At the DFT-r2SCAN level, Lu₂Ti₂O₅Se₂ (R3m) shows a compression modulus of 55 GPa. At the DFT-r2SCAN level, the (012) ScTiCo₂Si₂ surface (Pmn2₁) shows a surface energy per unit area of 2.17 J/m2. At the DFT-r2SCAN level, Tl₂WO₄ (I4/mmm) shows a magnetic moment of 0.00 μ_B/atom. According to DFT-HSE06, (CO₂)₃(BCl₃) (P1) has a calculated smallest direct band-gap energy E_g,dir of 6.22 eV. At the r²SCAN+U level, AlV4O8 (R3m) shows a calculated smallest direct band-gap energy E_g,dir of 0.62 eV. At the DFT-r2SCAN level, Th₈C₄O (P3m1) shows a calculated electronic band gap of 0.00 eV. At the DFT-HSE06 level, BaSrSmGaS₅ (Ima2) (remark: 4f levels left out) shows a calculated electronic band gap of 2.74 eV. According to r²SCAN+rVV10, Ba₂₄YTh₆PaS₅₆ (Amm2) has a cell volume per atom of 28.0 Å^3/atom.